Relaxed structures from a DFT study of Ru substituting for Si at the coincidence interface of tetragonal MoSi2(110) with Ti-terminated TiN(111)

They can include metastable forms and reference structures, such as a clean host or a free molecule. Learned potentials proposed many of the starting structures, and made any amorphous part.

A slab (Mo24N27RuSi47Ti36, net moment 5.1 μB), relaxed in r2SCAN with the first 30 atoms held:
135
Lattice="9.0347 0 0 4.4959 7.8367 0 0 0 33.79" pbc="T T F"
N 1.582 0.814 12.535
N 4.575 0.823 12.461
N 7.62 0.825 12.458
N 3.077 3.426 12.525
N 6.094 3.425 12.522
N 9.102 3.429 12.535
N 4.577 6.044 12.522
N 7.598 6.045 12.522
N 10.599 6.021 12.461
Ti 10.594 7.78 13.434
Ti 4.599 2.537 13.63
Ti 3.063 5.188 13.63
Ti 7.581 2.528 13.669
Ti 6.103 5.179 13.734
Ti 9.111 5.2 13.676
Ti 4.539 7.78 13.669
Ti 7.618 7.778 13.676
Ti 1.567 2.552 13.761
Si 3.794 1.313 15.881
Si 8.425 1.291 15.889
Si 6.064 2.585 15.906
Si 10.635 5.1 15.881
Si 3.833 6.436 15.906
Si 8.305 6.454 15.917
Mo 3.84 3.868 16.049
Mo 8.342 3.867 16.03
Mo 6.08 7.774 16.03
Mo 10.596 7.781 15.954
Si 1.594 2.567 16.229
Si 6.069 5.159 16.208
Ti 1.58 2.56 6.502
Ti 4.59 2.563 6.504
Ti 7.603 2.561 6.503
Ti 3.082 5.168 6.504
Ti 6.091 5.172 6.505
Ti 9.097 5.171 6.503
Ti 4.578 7.782 6.503
Ti 7.586 7.78 6.503
Ti 10.602 7.785 6.504
N 3.084 1.688 7.61
N 6.098 1.69 7.606
N 9.114 1.69 7.611
N 4.586 4.3 7.612
N 7.597 4.299 7.613
N 10.607 4.297 7.61
N 6.084 6.913 7.613
N 9.094 6.911 7.607
N 12.109 6.911 7.606
Ti 1.583 0.816 8.828
Ti 4.592 0.818 8.804
Ti 7.609 0.818 8.804
Ti 3.081 3.429 8.822
Ti 6.093 3.43 8.821
Ti 9.104 3.43 8.828
Ti 4.581 6.041 8.821
Ti 7.59 6.04 8.821
Ti 10.603 6.038 8.804
N 10.598 7.782 10.044
N 1.576 2.557 10.074
N 4.58 2.564 10.066
N 7.611 2.566 10.068
N 3.078 5.159 10.066
N 6.091 5.172 10.086
N 9.097 5.159 10.066
N 4.586 7.787 10.068
N 7.576 7.786 10.066
Ti 3.087 1.688 11.317
Ti 6.101 1.704 11.27
Ti 9.103 1.684 11.323
Ti 4.595 4.305 11.336
Ti 10.609 4.3 11.317
Ti 9.075 6.9 11.271
Ti 12.122 6.906 11.27
Ti 7.588 4.3 11.351
Ti 6.08 6.904 11.351
Si 2.71 0.593 18.235
Si 7.218 0.592 18.184
Mo 4.968 1.898 18.223
Si 7.223 3.209 18.236
Si 9.472 4.517 18.235
Mo 11.727 5.827 18.223
Si 4.952 7.13 18.236
Si 9.48 7.135 18.188
Mo 9.466 1.894 18.267
Si 2.727 3.223 18.307
Si 4.938 4.504 18.297
Mo 7.23 5.831 18.264
Si 3.853 1.25 20.504
Si 8.356 1.251 20.521
Si 1.559 2.547 20.525
Si 6.083 2.544 20.501
Mo 3.831 3.863 20.516
Mo 8.347 3.862 20.507
Si 6.1 5.177 20.529
Si 10.611 5.182 20.504
Si 3.808 6.472 20.501
Si 8.336 6.472 20.522
Mo 6.077 7.78 20.507
Mo 10.596 7.781 20.499
Si 2.703 0.589 22.776
Si 7.218 0.592 22.772
Mo 4.96 1.907 22.761
Mo 9.479 1.901 22.768
Si 2.708 3.212 22.774
Si 7.227 3.217 22.776
Si 4.95 4.511 22.797
Si 9.465 4.514 22.776
Mo 7.214 5.822 22.769
Mo 11.731 5.815 22.761
Si 4.96 7.13 22.776
Si 9.479 7.134 22.773
Si 3.85 1.244 25.04
Si 6.097 2.558 25.049
Mo 3.844 3.87 25.037
Mo 8.36 3.862 25.005
Si 10.604 5.182 25.04
Si 3.827 6.477 25.049
Mo 6.084 7.791 25.005
Mo 10.592 7.779 25.01
Si 8.369 1.258 25.056
Si 1.572 2.554 25.066
Si 6.08 5.165 25.109
Si 8.329 6.468 25.064
Mo 9.49 1.907 27.203
Mo 4.98 1.959 27.173
Mo 7.183 5.804 27.224
Mo 11.786 5.806 27.173
Si 2.696 0.586 27.289
Si 7.206 0.585 27.27
Si 9.459 4.509 27.289
Si 9.513 7.154 27.317
Si 2.73 3.225 27.352
Si 7.248 3.224 27.353
Si 4.978 7.144 27.353
Ru 4.95 4.511 27.494

A slab (Mo24N27RuSi47Ti36, net moment 2.4 μB), relaxed in r2SCAN with the first 30 atoms held:
135
Lattice="9.0347 0 0 4.4959 7.8367 0 0 0 33.79" pbc="T T F"
N 1.582 0.814 12.535
N 4.575 0.823 12.461
N 7.62 0.825 12.458
N 3.077 3.426 12.525
N 6.094 3.425 12.522
N 9.102 3.429 12.535
N 4.577 6.044 12.522
N 7.598 6.045 12.522
N 10.599 6.021 12.461
Ti 10.594 7.78 13.434
Ti 4.599 2.537 13.63
Ti 3.063 5.188 13.63
Ti 7.581 2.528 13.669
Ti 6.103 5.179 13.734
Ti 9.111 5.2 13.676
Ti 4.539 7.78 13.669
Ti 7.618 7.778 13.676
Ti 1.567 2.552 13.761
Si 3.794 1.313 15.881
Si 8.425 1.291 15.889
Si 6.064 2.585 15.906
Si 10.635 5.1 15.881
Si 3.833 6.436 15.906
Si 8.305 6.454 15.917
Mo 3.84 3.868 16.049
Mo 8.342 3.867 16.03
Mo 6.08 7.774 16.03
Mo 10.596 7.781 15.954
Si 1.594 2.567 16.229
Si 6.069 5.159 16.208
Ru 3.099 3.439 4.726
Ti 1.668 2.61 6.464
Ti 4.503 2.614 6.468
Ti 7.601 2.572 6.5
Ti 3.082 5.067 6.468
Ti 6.087 5.17 6.493
Ti 9.097 5.168 6.496
Ti 4.587 7.776 6.5
Ti 7.583 7.782 6.496
Ti 10.592 7.779 6.501
N 3.084 1.684 7.642
N 6.114 1.68 7.585
N 9.096 1.68 7.587
N 4.589 4.302 7.646
N 7.596 4.304 7.605
N 10.604 4.3 7.642
N 6.088 6.909 7.605
N 9.089 6.908 7.599
N 12.108 6.93 7.585
Ti 1.567 0.811 8.82
Ti 4.608 0.814 8.798
Ti 7.608 0.818 8.802
Ti 6.105 3.417 8.812
Ti 9.092 3.418 8.82
Ti 7.59 6.04 8.819
Ti 4.576 6.057 8.812
Ti 10.607 6.054 8.798
Ti 3.078 3.427 8.877
N 10.597 7.782 10.043
N 1.57 2.553 10.079
N 4.586 2.561 10.07
N 7.61 2.566 10.066
N 3.077 5.166 10.07
N 6.088 5.17 10.081
N 9.098 5.158 10.062
N 4.587 7.786 10.066
N 7.575 7.787 10.061
Ti 3.086 1.684 11.317
Ti 6.097 1.705 11.264
Ti 9.107 1.686 11.317
Ti 4.598 4.307 11.334
Ti 10.605 4.301 11.317
Ti 9.074 6.899 11.273
Ti 12.122 6.903 11.265
Ti 7.589 4.3 11.351
Ti 6.08 6.905 11.351
Si 2.71 0.594 18.237
Si 7.219 0.592 18.184
Mo 4.967 1.898 18.221
Si 7.222 3.209 18.237
Si 9.472 4.518 18.237
Mo 11.727 5.826 18.22
Si 4.951 7.13 18.237
Si 9.479 7.134 18.189
Mo 9.466 1.894 18.265
Si 2.725 3.223 18.306
Si 4.938 4.504 18.298
Mo 7.23 5.831 18.262
Si 8.354 1.25 20.52
Si 3.853 1.252 20.507
Si 1.561 2.548 20.526
Si 6.083 2.544 20.505
Mo 3.83 3.863 20.512
Mo 8.346 3.864 20.505
Si 6.099 5.177 20.527
Si 10.612 5.181 20.507
Si 3.807 6.472 20.505
Si 8.337 6.473 20.522
Mo 6.079 7.779 20.505
Mo 10.595 7.78 20.492
Si 2.703 0.592 22.772
Si 7.212 0.589 22.772
Mo 4.969 1.897 22.757
Mo 9.476 1.899 22.751
Si 2.715 3.217 22.798
Si 7.221 3.211 22.783
Si 4.951 4.511 22.78
Si 9.468 4.512 22.772
Mo 7.209 5.819 22.772
Mo 11.727 5.828 22.757
Si 4.952 7.128 22.783
Si 9.478 7.133 22.777
Si 8.356 1.251 25.033
Si 1.568 2.552 25.028
Mo 3.803 3.847 24.97
Mo 8.353 3.858 24.999
Mo 6.077 7.788 24.999
Mo 10.592 7.779 25.013
Si 3.857 1.26 25.061
Si 6.062 2.579 25.088
Si 6.079 5.165 25.101
Si 10.62 5.181 25.061
Si 3.828 6.437 25.088
Si 8.314 6.459 25.065
Mo 4.987 1.891 27.232
Mo 9.5 1.913 27.157
Si 2.723 3.221 27.231
Mo 7.2 5.814 27.223
Mo 11.73 5.847 27.232
Si 2.674 0.604 27.262
Si 7.252 0.611 27.264
Si 7.276 3.193 27.299
Si 9.463 4.481 27.262
Si 9.479 7.134 27.251
Si 4.964 7.185 27.299
